Calculated properties

PBE0-D3(BJ) predicts that the gas-phase reaction Ba(triaz)2 → Ba(triaz) + triaz (triaz: 1,3-diisopropyltriazenido) has a d_min(Ba-N) to the leaving ligand in the reactant of 2.609 Å, a longest Ba–N distance to the leaving group in the reactant of 2.653 Å, a total Wiberg-Mayer bond order to the leaving ligand of 0.40, a q_Bader(LG), reactant (LG = leaving group) of -0.80 e and a vertical bond dissociation energy, electronic energy only of 405 kJ mol⁻¹.
r2SCAN+rVV10 gives atomic nitrogen (one atom) on a pristine freestanding monolayer h-BN nanosheet (as landed) a total magnetic moment μ_tot (spin contribution) of 1 μB.